{"compound": "CrMoC2", "space_group": "R-3m", "method": "LDA", "remark": "doubtful: it includes the strain energy of another functional's geometry", "formation energy [eV/atom]": 0.1}
{"compound": "tetragonal PbTiO3", "space_group": "P4mm", "system": "+1% biaxial strain in the (001) plane", "method": "SCAN", "remark": "doubtful: it relaxed to a cell whose proportions differ from the given one's by over 8%", "calculated smallest valence-to-conduction band gap at the same k-point [eV]": 2.711}